DFT results

zirconium tantalum niobium nitride (ZrTa₃Nb₄N₈) (P3m1), +0.5% biaxial strain in the (0001) plane; GGA-PBE; density of states within about 0.4 eV of the Fermi level: 0.244 states/eV per atom; energy relative to the unstrained cell: 1.094 meV/atom; mean in-plane stress, positive in tension: 3.444 GPa
lanthanum yttrium oxide (La₅YO₉) (P3m1); HSE06@PBE (remark: doubtful); calculated smallest direct gap: 5.731 eV
WMo₃Ir₂Pt₂ intermetallic (Pmm2), +1.2% uniaxial strain along [010]; GGA-PBEsol; density of states within about 0.2 eV of the Fermi level: 0.529 states/eV per atom; energy relative to the unstrained cell: 3.378 meV/atom; uniaxial stress, positive in tension: 5.835 GPa
full-Heusler Co₂GeMn; GGA-PBE; volume: 11.8 Å³/atom
rubidium lanthanum sulfide (RbLaS₂) (R-3m), +1.6% uniaxial strain along [0001], other dimensions held; GGA-PBEsol; static dielectric constant: 12.9
stranskiite (As₂CuO₈Zn₂); r²SCAN; largest spin moment on one atom: 0.667 μB
Hf2Sn2S7Se (Cm), +1% uniaxial strain along [001]; r²SCAN; longest distance from S to its first shell of neighbours: 2.674 Å; mean transverse strain: -0.228 %
hafnium tin oxide (HfSnO₄) (R-3m), at 8 GPa; HSE06@PBE; calculated smallest direct gap: 4.640 eV
FeTaO4 (F222); HSE; largest spin moment on one atom: 4.010 μB; vs lab value: FeTaO4 (P42/mnm): ordered moment = 2.96 μB (for Fe, 77 K)
AsAu₄Sb (P4mm); GGA-PBE; formation energy: 0.10 eV/atom
PdAu3 (I4/mmm), -0.75% uniaxial strain along [001]; EAM (force field); energy relative to the unstrained cell: 0.146 meV/atom; uniaxial stress, positive in tension: -0.374 GPa
hexagonal Mn₅Si₃; vdW-DF-C09; calculated band gap: 0.00 eV; vs lab value: band gap = 0 eV (metallic, no gap)
CoCl₂ (cobalt dichloride), isolated sheet, +2.4% biaxial strain in its plane; HSE; ionization energy: 8.30 eV
Eu₂SeTe (R-3m), +1.6% biaxial strain in the (0001) plane; GGA-PBE; net magnetic moment: 3.50 μB/atom
tetragonal rutile tin(IV) oxide, -2% biaxial strain in the (001) plane; GLLB-SC; mean electron effective mass: 0.23 m_e; vs lab value: unstrained SnO2 (P42/mnm): electron mass = 0.3 m_e (density-of-states)
H₂InKO₂ (Pm); GGA-PBEsol; formation energy: -1.12 eV/atom